crystal & space group & theory & diffusion Monte Carlo cohesive energy [eV/atom] \\
\hline
AsPO5 & P212121 & diffusion Monte Carlo on cohesion (with LDA's fixed nodes) & 4.71 \\
AlSr₃O₄F & I4/mcm & diffusion Monte Carlo on cohesion (with LDA's fixed nodes) & 5.64 \\
CaMg7Si8O24 & P1 & diffusion Monte Carlo on cohesion (with LDA's fixed nodes) & 6.05 \\
BaLi₂Te₂ & Pnma & diffusion Monte Carlo on cohesion (with LDA's fixed nodes) & 3.61 \\